Pd$_5$As (C2/m, monoclinic), structure optimized with r2SCAN, axes chosen so that c > b > a by PBEsol + Boltzmann transport with a constant mean free path (remark: the same calculation in r2SCAN missed its lab check) → apparent carrier density from the size of the mean Hall coefficient at 295 K 7.37 ×10²² cm⁻³, Hall mobility at 295 K per nm of mean free path 0.537 cm²/(V s)